DFT results

Formula & Case & Functional & Remark & Principal ¹⁷O hyperfine value (smallest in size) [MHz] & Principal ¹⁷O hyperfine value (middle in size) [MHz] & Principal ¹⁷O hyperfine value (largest in size) [MHz] & Core-polarization part of the isotropic ¹⁷O hyperfine coupling [MHz] \\
\hline
ferroelectric orthorhombic hafnium(IV) oxide & complex of La at the Hf position and Mg at the Hf position, charge 0, spin 1/2, about C1 symmetry, nucleus: O with 3 Hf at 2.05 to 2.24 Å, 2.48 Å from the atom with the most spin & HSE & the electron may be partly the host's own & -3.73 & -4.14 & -63.1 & 16.7 \\